Relaxed structures from a DFT study of interstitial C near the interface of SiO2 on Si3N4

They can include metastable forms and reference structures, such as a clean host or a free molecule. Learned potentials proposed many of the starting structures, and made any amorphous part.

A periodic cell (CH22N162O150Si194, charge +1, net moment 1 μB), relaxed in HSE06:
529
Lattice="11.3 11.3 0 -11.3 11.3 0 0.0291 0.0511 25.4063" pbc="T T T"
O 6.319 10.154 0.134
Si -4.438 8.623 0.24
Si 6.868 8.63 0.241
O -5.017 10.139 0.151
O -2.253 5.939 0.349
N 1.78 6.505 0.347
Si -8.088 9.689 0.308
Si 3.232 9.738 0.294
O 10.528 10.566 0.319
O -0.936 10.681 0.32
O -2.337 17.189 0.348
N 1.728 17.665 0.329
N -0.586 19.131 0.442
N -0.578 7.935 0.459
Si -1.649 2.273 0.684
O 5.006 5.92 0.791
N -7.114 8.329 0.823
N 4.192 8.37 0.809
O 0.858 14.903 0.825
O 5.033 17.195 0.803
N 1.677 9.315 0.854
N 1.676 20.497 0.871
O -0.204 2.965 0.958
Si 1.489 13.343 1.001
Si -1.598 13.93 1.026
Si 1.163 2.039 1.061
N -7.545 11.112 1.093
N 3.801 11.147 1.087
Si -5.166 16.085 1.084
Si 6.219 16.115 1.089
N -2.979 3.109 1.304
Si 3.474 3.861 1.324
Si -5.809 10.902 1.297
Si 5.531 10.917 1.284
Si 3.621 15.13 1.338
C -0.323 15.303 1.253
Si -1.279 6.661 1.42
N -3.15 14.496 1.355
Si -1.384 17.942 1.386
N -5.05 12.333 1.638
N 6.298 12.336 1.639
O 2.559 2.567 1.682
O 2.89 13.711 1.686
N -6.223 14.813 1.725
N -4.669 7.965 1.831
N 6.623 7.98 1.828
Si -0.692 11.275 1.826
N 9.287 12.174 1.798
N 5.211 14.842 1.761
Si 10.638 11.133 1.871
N -1.997 12.392 1.939
N -0.095 5.54 2.015
Si 1.52 6.171 1.97
N -0.207 16.589 1.961
Si 1.571 17.363 1.956
N 0.624 12.424 2.112
Si 7.809 12.903 2.08
Si -3.571 12.954 2.088
N 0.695 0.882 2.207
N 2.711 4.995 2.334
N 2.759 16.213 2.346
N -4.12 5.307 2.438
Si -6.267 8.403 2.379
Si 5.023 8.424 2.37
Si 1.298 9.247 2.549
N -4.25 16.622 2.477
Si 1.278 20.452 2.555
Si -5.831 13.45 2.735
Si -3.228 3.9 2.821
N -0.289 9.926 2.806
N -6.114 10.042 2.809
N 5.219 10.057 2.8
Si 5.574 13.455 2.755
N -0.326 21.059 2.837
N -2.131 7.162 2.906
H -1.026 9.244 2.949
Si -7.574 10.99 2.887
Si 3.788 11.035 2.89
Si -3.376 15.232 2.92
N -2.16 18.403 2.892
H -1.058 20.365 2.925
Si -3.879 6.949 2.964
Si -3.943 18.252 2.969
N 1.383 18.757 3.028
N 1.456 7.597 3.076
N 7.131 13.838 3.431
Si -0.308 4.639 3.466
H 3.657 6.852 3.459
N -8.944 10.126 3.509
N 2.378 10.242 3.481
N -4.298 13.847 3.469
H 3.68 18.105 3.459
N -7.033 12.544 3.627
Si -0.363 15.871 3.616
N 0.879 3.43 3.735
N -6.909 7.481 3.692
N 4.402 7.493 3.686
N 4.367 12.559 3.669
Si 0.702 1.697 3.821
N -1.786 3.858 3.761
Si 2.378 4.251 3.839
Si 0.718 13.026 3.826
N 0.89 14.748 3.785
N -1.864 15.125 3.801
Si 2.411 15.531 3.869
H -1.569 1.902 4.12
H -1.571 13.11 4.058
N -0.844 1.274 4.43
Si -1.633 6.742 4.536
N -0.804 12.594 4.456
Si -1.679 18.024 4.536
N -0.13 6.015 4.648
N -4.475 7.397 4.58
N 6.82 7.416 4.592
N -0.167 17.296 4.623
N 2.417 5.681 4.719
Si 1.35 6.941 4.72
N 2.415 16.961 4.73
Si 1.339 18.199 4.724
N -9.356 12.423 4.889
N 1.975 12.458 4.872
N 3.421 3.524 4.984
N 3.451 14.826 5.009
N -2.856 5.576 5.101
Si -9.43 10.699 5.092
Si 1.897 10.732 5.089
Si -7.8 13.156 5.104
Si 3.55 13.16 5.112
N -2.899 16.863 5.106
Si -6.054 7.213 5.162
Si 5.231 7.218 5.165
H -3.889 13.735 5.234
H 7.444 13.768 5.205
Si -2.263 4.047 5.473
Si -2.32 15.331 5.521
N 0.336 10.417 5.67
N 0.305 21.701 5.668
N -2.032 7.792 5.848
Si -1.007 11.609 5.782
Si 10.273 11.61 5.773
N -2.037 19.074 5.848
Si -3.51 6.863 5.92
Si -3.534 18.167 5.933
Si 3.302 4.992 5.952
N 4.866 5.666 6.011
N -3.251 14 5.994
N 8.075 14.032 5.971
Si 3.314 16.293 5.974
N 4.869 16.971 6.016
N 1.859 7.704 6.212
N -8.244 10.136 6.229
N 3.074 10.149 6.223
N 1.841 18.99 6.197
N -2.378 10.69 6.269
N 8.911 10.681 6.268
H -0.471 5.054 6.404
H -5.764 10.673 6.414
H 5.555 10.67 6.423
N -6.244 8.279 6.548
H -0.587 16.441 6.479
N 5.054 8.279 6.557
N -1.14 4.347 6.681
N -7.141 12.832 6.677
N 4.176 12.832 6.69
N -1.198 15.675 6.718
Si -7.953 8.521 6.789
Si 3.346 8.53 6.8
Si -2.006 9.094 6.897
Si -2.011 20.39 6.895
Si -7.037 11.129 6.965
Si 4.282 11.129 6.971
N -0.575 0.853 7.307
N -0.565 12.152 7.314
N 2.279 5.17 7.363
N -4.301 6.561 7.389
Si 0.36 10.64 7.38
N 2.273 16.468 7.367
Si -5.521 16.572 7.434
Si 5.795 16.575 7.43
N -4.31 17.857 7.401
Si 0.341 21.94 7.376
Si -3.85 13.784 7.583
Si 7.47 13.796 7.555
N 6.061 14.847 7.649
Si 1.828 6.793 7.74
N -3.613 9.167 7.726
N 7.686 9.16 7.728
Si -3.326 10.9 7.744
Si 7.971 10.899 7.744
N -5.25 14.843 7.658
Si 1.82 18.09 7.741
Si -4.978 8.14 7.847
Si 6.316 8.14 7.856
N -0.541 9.289 7.947
N -4.518 12.165 7.918
N 6.791 12.176 7.912
N -0.55 20.581 7.946
N -9.679 11.506 8.134
N 1.635 11.514 8.137
Si -6.638 13.842 8.085
Si 4.675 13.85 8.091
N 0.58 3.16 8.268
Si -1.051 3.804 8.26
N 3.161 7.695 8.325
N 0.571 14.464 8.265
Si -1.064 15.097 8.288
N 3.156 18.989 8.312
Si 0.525 1.496 8.407
Si 0.531 12.797 8.412
N -2.373 2.718 8.511
N -2.379 14.007 8.522
Si 1.952 4.067 8.627
Si 1.95 15.364 8.631
N -7.099 10.838 8.689
N 4.212 10.842 8.695
N 4.891 5.547 8.846
N 4.898 16.846 8.839
N 0.579 6.95 8.934
N -8.043 14.386 8.877
N 3.259 14.388 8.876
N 0.571 18.244 8.932
N -2.43 11.157 9.183
N 8.871 11.162 9.18
Si -5.652 11.662 9.233
Si 5.659 11.672 9.233
Si 0.238 8.604 9.297
Si 0.232 19.902 9.298
Si 4.292 7.02 9.442
Si -8.719 10.968 9.427
Si 2.591 10.972 9.431
Si 4.293 18.319 9.434
N -5.689 8.149 9.454
N 5.612 8.15 9.462
N -1.081 4.863 9.605
Si -1.892 12.746 9.589
Si 9.404 12.757 9.581
N -1.085 16.155 9.627
H -6.043 16.283 9.604
H 5.265 16.288 9.6
N -6.22 13.151 9.7
N 5.088 13.159 9.704
N 1.688 9.551 9.858
N 1.684 20.843 9.856
N -0.216 1.262 9.963
N -0.211 12.562 9.967
H -1.91 4.805 10.177
N 1.711 4.839 10.157
Si 0.248 5.746 10.205
H -1.915 16.113 10.199
N 1.71 16.136 10.159
Si 0.248 17.043 10.214
N -4.84 10.645 10.29
N 6.465 10.649 10.289
Si -7.746 13.595 10.412
Si 3.559 13.598 10.414
Si -3.256 11.174 10.675
Si 8.049 11.178 10.673
N -8.901 12.291 10.658
N 2.405 12.296 10.662
Si -5.433 9.136 10.84
Si 5.868 9.141 10.843
N -0.394 8.681 10.887
N -0.397 19.976 10.887
N 3.864 6.494 11.031
H -2.499 7.04 11.038
N -2.862 12.868 10.979
N 8.437 12.874 10.975
N 3.862 17.795 11.024
H -2.5 18.333 11.045
Si 2.928 5.023 11.347
Si 2.93 16.324 11.347
Si 0.645 0.854 11.367
Si 0.65 12.154 11.371
Si 1.176 9.21 11.459
Si 1.173 20.507 11.459
N -7.634 14.775 11.703
N 3.668 14.777 11.705
N -0.128 6.256 11.839
Si -1.326 7.539 11.767
N -0.126 17.555 11.845
Si -1.327 18.836 11.772
O -4.249 8.74 11.912
O 7.055 8.746 11.912
N -6.827 9.169 11.905
N 4.475 9.171 11.909
N -2.594 10.75 12.224
N 8.709 10.757 12.223
Si -7.533 7.636 12.312
Si 3.767 7.637 12.315
N -10.35 10.672 12.266
N 0.954 10.674 12.268
N 2.041 8.015 12.392
N 2.041 19.315 12.392
Si -2.217 12.461 12.489
Si 9.083 12.469 12.485
N -0.512 1.59 12.588
N -0.513 12.886 12.589
O 2.235 5.418 12.774
O 2.239 16.72 12.774
Si 1.157 6.618 12.932
O -5.7 16.04 12.928
O 5.601 16.04 12.932
Si 1.16 17.919 12.936
Si -3.859 9.93 12.996
Si 7.444 9.937 12.993
N -5.206 11.057 13.022
N 6.095 11.061 13.023
Si -6.772 14.832 13.247
N -1.689 8.167 13.316
Si -6.682 10.239 13.307
Si 4.62 10.241 13.311
Si 4.527 14.834 13.252
N -1.686 19.465 13.32
H -1.118 8.979 13.521
O -8.03 11.12 13.503
O 3.272 11.121 13.509
H -1.117 20.278 13.524
O -5.886 13.538 13.573
O 5.41 13.54 13.583
N -6.64 7.054 13.745
N 4.658 7.055 13.748
O -3.257 12.933 13.664
O 8.042 12.94 13.662
Si -9.59 10.743 13.787
Si 1.713 10.745 13.79
Si -5.288 5.962 13.911
O -3.841 6.752 13.89
Si -4.789 12.442 13.944
Si 6.512 12.445 13.947
Si -5.29 17.263 13.908
O -3.844 18.054 13.883
Si 0.119 1.878 14.129
Si 0.115 13.178 14.13
O 1.184 3.08 14.195
O 1.172 14.388 14.198
O 0.844 6.888 14.51
Si -2.885 7.941 14.519
O 0.847 18.187 14.513
Si -2.888 19.24 14.515
O 3.599 3.724 14.605
N -3.728 9.44 14.644
N 7.576 9.443 14.639
O -10.365 11.865 14.61
O 0.937 11.869 14.612
O 3.591 15.032 14.604
O 1.524 9.427 14.67
O 1.527 20.726 14.671
N -6.446 9.547 14.889
N 4.858 9.548 14.892
O -1.046 2.145 15.193
Si -6.774 7.92 15.237
Si 4.525 7.921 15.239
O -1.054 13.435 15.191
O -5.102 5.163 15.319
O -5.098 16.463 15.314
Si 2.247 3.284 15.415
Si 2.239 14.592 15.415
Si 1.539 8.025 15.454
O -4.906 11.831 15.457
O 6.4 11.831 15.458
Si 1.542 19.325 15.457
Si -5.011 10.194 15.622
Si 6.297 10.193 15.62
O 3.057 7.634 15.826
O 3.06 18.93 15.827
O -2.176 7.765 15.957
O -2.19 19.06 15.957
O -8.874 13.172 16.246
O 2.422 13.178 16.239
O -5.655 7.403 16.319
O 5.64 7.4 16.321
O 1.538 4.365 16.446
O 1.528 15.666 16.454
Si -4.957 5.975 16.705
Si -4.965 17.269 16.704
Si -1.048 1.982 16.793
O -0.786 5.798 16.828
Si -1.06 13.281 16.791
O -0.79 17.107 16.835
O 0.827 8.247 16.877
O 0.833 19.544 16.881
Si -1.989 6.792 17.231
O -5.14 9.971 17.233
O 6.185 9.963 17.231
O -2.542 12.832 17.171
O 8.768 12.838 17.171
Si -2.002 18.092 17.233
O 0.098 0.96 17.269
O -3.464 6.102 17.323
O 0.095 12.274 17.276
O -3.474 17.396 17.329
Si 0.221 4.664 17.387
Si -9.598 12.195 17.376
Si 1.699 12.201 17.369
Si 0.206 15.963 17.391
O -0.71 3.365 17.514
O -9.322 10.573 17.497
O 1.969 10.58 17.482
O -0.736 14.672 17.502
O -5.825 16.426 17.736
O 5.492 16.438 17.75
Si 1.222 9.257 18.095
Si 1.23 20.548 18.103
O 4.71 14.094 18.345
O -6.607 14.097 18.389
Si -5.458 10.771 18.612
Si 5.856 10.769 18.603
Si -3.321 13.087 18.55
Si 7.993 13.085 18.554
O -4.015 14.549 18.584
O 7.299 14.548 18.592
O -1.631 7.51 18.655
O -0.201 9.696 18.738
O 4.401 11.46 18.721
O -4.453 11.997 18.718
O 6.857 11.998 18.716
O -9.024 12.873 18.734
O 2.289 12.873 18.722
Si -5.486 15.214 18.732
Si 5.824 15.209 18.726
O -1.649 18.815 18.654
O -0.194 20.989 18.744
O -6.909 11.466 18.759
O 0.609 5.083 18.884
O 0.58 16.364 18.896
Si -7.462 12.943 19.136
Si 3.859 12.941 19.098
O 2.102 8.408 19.186
O 2.104 19.686 19.194
Si -1.316 8.84 19.545
Si -1.322 20.142 19.542
O -2.251 12.81 19.721
O 9.066 12.796 19.72
O -2.735 9.566 19.779
O 8.569 9.585 19.78
O -5.261 9.833 19.925
O 6.042 9.841 19.925
O 3.844 6.57 20.195
O -5.539 15.938 20.169
O 5.751 15.909 20.174
O 3.845 17.845 20.219
Si 0.751 4.968 20.483
Si 2.511 7.473 20.463
Si 0.753 16.242 20.491
Si 2.51 18.748 20.471
O 3.972 13.405 20.64
O 1.851 3.809 20.725
O -7.371 13.403 20.681
O 1.865 15.089 20.704
O 1.323 6.439 20.906
Si -3.93 9.836 20.851
Si 7.372 9.853 20.852
O 1.32 17.714 20.912
Si 4.845 5.62 21.065
O -0.693 8.744 21.056
Si 4.85 16.891 21.082
O -0.704 20.032 21.053
Si -2.33 12.279 21.243
O -0.635 4.543 21.268
Si 8.975 12.289 21.252
O -0.615 15.804 21.304
Si 3.146 3.246 21.508
O -3.629 11.313 21.497
O 7.666 11.331 21.498
Si 3.161 14.515 21.479
O 10.232 11.347 21.636
O -1.053 11.359 21.601
O 2.882 8.451 21.713
O 2.87 19.726 21.724
O 4.006 4.549 21.948
O -2.323 2.407 22.042
O -5.503 6.509 21.993
O 5.784 6.548 21.973
O -4.049 8.707 22.008
O 7.266 8.724 22.012
O 4.009 15.812 21.963
Si -0.451 9.959 22.131
O -2.329 13.683 22.058
Si -0.474 21.235 22.14
Si -1.24 3.556 22.443
O 1.127 10.267 22.356
O 1.103 21.526 22.391
Si -1.248 14.825 22.468
O 2.672 13.683 22.753
O -8.62 13.783 22.828
Si -4.488 7.397 22.87
Si 6.801 7.415 22.863
O 0.002 2.689 22.984
Si 2.196 9.21 22.951
Si 2.176 20.466 22.966
O -0.022 13.955 23.051
O -3.19 6.506 23.268
O -3.221 17.787 23.258
O -1.146 9.484 23.509
O -1.179 20.72 23.503
Si 1.444 14.168 23.644
Si 1.415 2.957 23.677
O -1.937 4.35 23.676
O -1.981 15.625 23.683
O 1.541 15.847 23.683
O 1.443 4.637 23.751
O 1.276 8.16 23.786
O 1.273 19.391 23.795
O 3.671 6.558 24.015
O 3.674 17.817 24.046
O -8.093 9.783 24.068
O 3.231 9.829 24.051
Si -2.922 5.391 24.422
N -5.188 7.774 24.395
N 6.118 7.787 24.394
Si -3.003 16.652 24.397
Si 2.523 5.528 24.583
Si 2.57 16.728 24.572
H -1.74 1.856 24.714
O 1.502 1.904 24.909
O 1.569 13.064 24.854
O -4.324 4.787 25.017
O -4.402 16.068 25
Si -6.575 7.137 25.147
Si 4.709 7.163 25.136
Si -1.362 9.31 25.092
H -1.131 13.484 25.127
Si -1.337 20.558 25.091
O 3.338 4.261 25.186
O 3.417 15.495 25.197
O -2.873 8.889 25.333
Si 1.069 8.027 25.376
O 8.455 8.867 25.401
Si 1.07 19.227 25.377
